When a (110)-oriented surface of full-Heusler Fe2TaAl (space group Fm-3m, no. 225) (sites: 1) is calculated with the study of adsorption in the RPA (on RPBE's orbitals and r²SCAN's structures), the CO adsorption energy E_ads calculated within the random-phase approximation (RPA) is -1.96 eV.
We ran RPA, on RPBE's structures on a (001)-oriented surface of MoSi2-type Hf2Cu and found that its CO adsorption energy E_ads calculated within the random-phase approximation (RPA) is -2.62 eV.
When a (10-10)-oriented surface of hexagonal Ti10Ga3Sb3 (space group P-62m, no. 189) is calculated with RPA, on RPBE's structures, the CO adsorption energy E_ads calculated within the random-phase approximation (RPA) is -2.01 eV.
When a (111)-oriented surface of orthorhombic YNiC2 (space group Amm2, no. 38) is calculated with RPA, on RPBE's structures, the CO adsorption energy E_ads calculated within the random-phase approximation (RPA) is -1.38 eV.
When a (010)-oriented surface of orthorhombic YNiGa (space group Pnma, no. 62) is calculated with RPA, on RPBE's structures, the CO adsorption energy E_ads calculated within the random-phase approximation (RPA) is -1.44 eV.
When a (001)-oriented surface of tetragonal CaNi2Si2 (space group I4/mmm, no. 139) is calculated with RPA, on RPBE's structures, the CO adsorption energy E_ads calculated within the random-phase approximation (RPA) is -1.07 eV.
When a (0001)-oriented surface of rhombohedral Pr2NiIr3 (space group R-3m, no. 166) is calculated with RPA, on RPBE's structures, the CO adsorption energy E_ads calculated within the random-phase approximation (RPA) is -2.09 eV.
We ran RPA, on RPBE's structures on a (001)-oriented surface of orthorhombic ScHf4N6 (space group Cmcm, no. 63) (sites: 1) and found that its CO adsorption energy E_ads calculated within the random-phase approximation (RPA) is -0.77 eV.
We ran RPA, on RPBE's structures on the (112) surface of Sm2Ir2Ga (space group Immm) and found that its CO adsorption energy E_ads calculated within the random-phase approximation (RPA) is -1.32 eV.
We ran RPA, on RPBE's structures on a (112)-oriented surface of orthorhombic Y2Ru2Si (space group Immm, no. 71) (sites: 2) and found that its CO adsorption energy E_ads calculated within the random-phase approximation (RPA) is -2.09 eV.
We ran RPA, on RPBE's structures on the (111) surface of YB6 (space group Pm-3m) and found that its CO adsorption energy E_ads calculated within the random-phase approximation (RPA) is -0.68 eV.
We ran RPA, on RPBE's structures on a (101)-oriented surface of orthorhombic MgRh2Ir (space group Imm2, no. 44) and found that its CO adsorption energy E_ads calculated within the random-phase approximation (RPA) is -1.67 eV.
We ran RPA, on RPBE's structures on a (0001)-oriented surface of rhombohedral Th2HgC (space group R3m, no. 160) and found that its CO adsorption energy E_ads calculated within the random-phase approximation (RPA) is -1.58 eV.
We ran RPA, on RPBE's structures on a (012)-oriented surface of monoclinic Ta2BeSi (space group P21/m, no. 11) and found that its CO adsorption energy E_ads calculated within the random-phase approximation (RPA) is -2.14 eV.